Simulation summary

compound, space group, system, functional, (2+/+) double donor level above the valence band [eV]
beta-Ga2O3, No. 12, Ge-Ti pair (GeGa–TiGa), r2SCAN, 2.66